DFT results

Within ωB97X-D3(BJ), gaseous Ti(OMe)3(SMe) (name: (methanethiolato)trimethoxotitanium) is found to have a shortest Ti–O bond length (central atom to ligand) of 1.773 Å, a maximum Ti–O distance (central atom to ligand) of 1.785 Å, a R_Ti–S of 2.298 Å, an O-Ti-O bond angle (min.) of 108 deg, a largest O–Ti–O bond angle of 114 deg and a θ_min(O–Ti–S) of 106 deg.